Calculated properties

crystal & system & functional & remark & result \\
\hline
porous carbon-doped oxide (SiCOH) with a methyl-to-silicon ratio of 2:3 (Si$_{27}$C$_{18}$O$_{45}$H$_{54}$ supercell) & reaction Si-CH3 + H2 → Si-H + CH4 of one molecule with one Si-CH3 bond, at one 1.84 Å bond picked for a low transition state, with the attacked Si bonded to 3 O and 1 C, and the leaving C to 3 H and 1 Si at angles of 109°, 111° and 112° to the bond, at the transition state & r2SCAN+rVV10 & the glass is a bond-switching model; other bonds change too & Bader charge on the attacked Si atom 3.19 e; Bader charge on the leaving C atom -0.52 e; Bader charge on the attacking H atom of the molecule -0.52 e; Bader charge on the transferred H atom 0.12 e \\
a-SiCN:H with 39 at.% H (modeled as Si$_{36}$N$_{22}$C$_{28}$H$_{54}$) & reaction Si-CH3 + HCl → Si-Cl + CH4 of one molecule with one Si-CH3 bond, at one 1.87 Å bond picked for a low transition state, with the attacked Si bonded to 1 N and 3 C, and the leaving C to 3 H and 1 Si at angles of 111°, 111° and 112° to the bond, at the transition state & r2SCAN+rVV10 & the glass is a bond-switching model; the highest of 2 saddles; a higher saddle may lie on the way & Bader charge on the attacked Si atom 2.84 e; Bader charge on the leaving C atom -0.68 e; Bader effective charge of the Cl atom originating from the molecule -0.68 e; Bader charge on the transferred H atom 0.34 e \\
a-SiC:H with 42 at.% H (modeled as Si$_{40}$C$_{44}$H$_{60}$) & reaction Si-CH3 + NH3 → Si-NH2 + CH4 of one molecule with one Si-CH3 bond, at one 1.89 Å bond picked as typical, with the attacked Si bonded to 4 C, and the leaving C to 3 H and 1 Si at angles of 104°, 109° and 122° to the bond, at the transition state & r2SCAN+rVV10 & the glass is a bond-switching model & Bader charge on the attacked Si atom 2.73 e; Bader charge on the leaving C atom -0.39 e; Bader effective charge of the N atom originating from the molecule -1.46 e; Bader charge on the transferred H atom 0.48 e \\